Calculated properties

We ran one-shot HSE06 on r2SCAN+rVV10 orbitals and geometries on a free-standing (110) slab of monoclinic (P21/c) HfO2 with 5 cation layers (unpassivated) (remark: not checked against measurements; the k-mesh can miss a band edge) and found that its ionisation energy on the higher-vacuum-level side is 6.43 eV, its lower of the two faces' vacuum levels minus the valence band edge energy is 6.39 eV, its electron affinity of the surface with the higher vacuum level is 1.56 eV, its lower-vacuum-level-side electron affinity is 1.52 eV and its computed VBM–CBM gap (counting any surface states) is 4.88 eV.

When a free-standing (001) film of 6 cation layers cut from polar orthorhombic (Pca21) Hf0.5Zr0.5O2 (polar axis c, Hf and Zr in alternate planes, in-plane lattice relaxed, with areas as cut, with 1 × (OH⁻ added on the positive face and H⁺ added on the negative face) per 26 Å² cell) is calculated with HSE06 on r2SCAN+rVV10 geometries (remark: not checked against measurements; sensitive to the arrangement of H; the k-mesh can miss a band edge), the IP of the P+ surface is 7.29 eV, the IP (P⁻ surface) is 7.04 eV, the electron affinity χ of the positively poled surface is 2.18 eV, the electron affinity E_vac − EC on the side with negative bound polarization charge is 1.93 eV and the computed VBM–CBM gap (counting any surface states) is 5.10 eV.

We ran HSE06 on r2SCAN+rVV10 geometries on a Pca2_1 ZrO2 (011) slab in vacuum (4 cation layers) (bulk polarization along c, 1×2 supercell, transfer of 1 O²⁻ per 76 Å² cell to the positive termination from the negative one, polarity assigned as cleaved) (remark: not checked against measurements; the film left that phase as it relaxed, and what it became depends on the search; the k-mesh can miss a band edge) and found that its IP of the P+ surface is 7.29 eV, its IP (P⁻ surface) is 6.52 eV, its electron affinity χ of the positively poled surface is 2.43 eV, its electron affinity E_vac − EC on the side with negative bound polarization charge is 1.65 eV and its computed VBM–CBM gap (counting any surface states) is 4.86 eV.